At the r2SCAN level, the fcc Cu Σ11 (113)[1-10] symmetric tilt GB with W at the boundary (substituting for Cu, 4.72 solute atoms per nm²) shows a shortest tungsten-copper distance of 2.54 Å, a q_Bader(W solute) of 0.58 e and an increase in normal expansion over the pure, solute-free grain boundary of 0.14 Å.